We ran SOGGA on V4InAlC2 in P-6m2 (at 9 GPa) and found that its average DOS within approximately ±0.2 eV of the Fermi level is 0.560 states/eV per atom.
We ran PBE0 on Pb₆SSeTe₄ in Cm, monoclinic (biaxial ε_∥ = -3%, (100) plane) and found that its theoretical band gap is 1.51 eV.
We ran TM on the zirconium oxide Zr$_3$O in P6$_3$22, no. 182 (at a pressure of 5 GPa) and found that its average DOS within approximately ±0.2 eV of the Fermi level is 0.649 states/eV per atom.
We ran DFT-LDA on the Mg-In compound Mg$_7$In in P-6m2, no. 187 and found that its average DOS within approximately ±0.2 eV of the Fermi level is 0.392 states/eV per atom.
We ran SevenNet-0 (machine-learned potential) on the titanium nickel arsenide TiNi$_5$As in P4/mmm, no. 123 and found that its formation energy is -0.39 eV/atom.
We ran DFT (PBEsol) on the strontium osmium iron sulfide SrOsFeS$_6$ in P-31m, no. 162 and found that its average DOS within approximately ±0.4 eV of the Fermi level is 0.599 states/eV per atom.
When hexagonal-diamond Ge (sheared by +1.5% between the [0001] and [1-100] axes) is calculated with HSE06 hybrid DFT, the theoretical lowest direct bandgap is 0.330 eV.
When the vanadium fluoride VF$_3$ in Pm-3m, no. 221 (up-up-down-down spin configuration) is calculated with DFT (PBEsol), the average DOS within approximately ±0.4 eV of the Fermi level is 0.636 states/eV per atom, the largest local spin magnetic moment μ$_{spin}$ is 1.809 μ_B and the energy with respect to the calculation started from parallel spins is 23.04 meV per V atom.
We ran r2SCAN meta-GGA on the Mg-Nb-Fe compound MgNbFe$_2$ in Fm-3m, no. 225 and found that its magnetic moment is 1.11 μB/atom.
We ran HSE06 hybrid DFT on Ba$_3$GeO$_5$ in P-43m, no. 215 and found that its theoretical lowest direct bandgap is 3.828 eV, its Voigt–Reuss–Hill shear modulus is 25.48 GPa, its Young's modulus E in the Hill approximation is 68.83 GPa, its elastic tensor component C$_{11}$ is 100.7 GPa, its elastic tensor component C$_{12}$ is 64.85 GPa and its elastic tensor component C$_{44}$ is 32.28 GPa.
When Sr2PtAuZn12 in I4/mmm is calculated with PET-OMAD-S (machine-learned potential), the average volume per atom is 18.6 Å3/atom.
When AgMnTiTe₄ in #74 is calculated with r2SCAN meta-GGA, the formation energy is -0.52 eV/atom.
We ran r2SCAN meta-GGA on the Eu-Cu compound EuCu in P6$_3$/mmc, no. 194 and found that its bulk elastic modulus is 28 GPa.
When the Pt-Rh-Al compound PtRh$_3$Al$_4$ in Im-3m, no. 229 (using the PtNi$_3$Al$_4$ cell parameters) is calculated with LAK, the average DOS within approximately ±0.2 eV of the Fermi level is 0.448 states/eV per atom.
When TaGeW2Si2 in Amm2 is calculated with DFT (PBEsol), the formation energy is 0.06 eV/atom.
We ran N12 on MnAs$_2$O$_6$ in P-31m, no. 162 and found that its formation energy is -1.28 eV/atom.